Calculated properties

ordered Hf0.5Zr0.5O2 [Pc, monoclinic], C–Mg complex (CO–MgHf), polar orthorhombic phase, Hf and Zr in alternate (001) planes, charge +1, spin 1/2, on the O site with 2 Hf and 1 Zr at a mean 2.11 Å, about C1 symmetry, nucleus: Zr with 7 O at 2.10 to 2.30 Å, 2.98 Å from the atom with the most spin | r2SCAN on HSE06 geometries (remark: this charge is never the stable one; the isotropic part is numerically unsure by about 3 MHz; the isotropic part lacks core polarization; in a test radical the isotropic part was over 25% off the all-electron value) | ⁹¹Zr isotropic hyperfine coupling constant -18.8 MHz
monoclinic zirconia, substitutional Pt impurity at the Zr site (PtZr), charge -1, spin 1/2, about C1 symmetry, nucleus: Zr with 7 O at 1.99 to 2.32 Å, 3.97 Å from the atom with the most spin | HSE06 (remark: hardly checked against measurements for such a metal; this charge is never the stable one; the isotropic part is numerically unsure by about 3 MHz; the isotropic part lacks core polarization) | ⁹¹Zr isotropic hyperfine coupling constant -4.59 MHz
wurtzite aluminum nitride [P63mc, hexagonal], C–Zr complex (CN–ZrAl), charge -1, spin 1/2, about Cs symmetry, nucleus: Zr with 4 N at 2.09 to 2.78 Å and 1 C at 2.14 Å, part of the defect and with the most spin | DD-PBE0 on HSE06 geometries (remark: hardly checked against measurements for such a metal; much of the isotropic part may be the PAW potential's error; the isotropic part is numerically unsure by about 3 MHz; the orbital term is left out, and may be large; the isotropic part lacks core polarization) | ⁹¹Zr isotropic hyperfine coupling constant 64.5 MHz
zircon (ZrSiO4), P–vacancy complex (PSi–VO), charge 0, spin 1/2, about Cs symmetry, nucleus: Zr with 7 O at 2.12 to 2.28 Å, 3.67 Å from the atom with the most spin | HSE06 (remark: hardly checked against measurements for such a metal; much of the isotropic part may be the PAW potential's error; the isotropic part is numerically unsure by about 3 MHz; the orbital term is left out, and may be large; the isotropic part lacks core polarization) | ⁹¹Zr isotropic hyperfine coupling constant 4.65 MHz